DFT results

Within DFT (r2SCAN), monoclinic Y<sub>3</sub>Zn<sub>2</sub>In<sub>4</sub> (C2/m, monoclinic) is found to have a formation enthalpy of -0.55 eV atom⁻¹.

Within r2SCAN+rVV10, monoclinic RbFePuSe<sub>3</sub> (P2<sub>1</sub>/m, monoclinic) is found to have a net spin moment of 0.00 μ_B/atom.

tetragonal In<sub>15</sub>Bi<sub>4</sub>Sb (P4/mmm, tetragonal) was studied in r2SCAN+rVV10, where its ε<sub>2</sub>^inter(3 eV) equals 11 and its ε<sub>2</sub>^inter(5 eV) equals 1.9.

Within hybrid DFT (HSE06), trigonal Sr(BF<sub>4</sub>)<sub>2</sub> (P-3m1, trigonal) is found to have a calculated minimum vertical gap between the valence and conduction bands of 10.30 eV and a bandgap calculated with spin–orbit coupling (SOC) of 10.20 eV.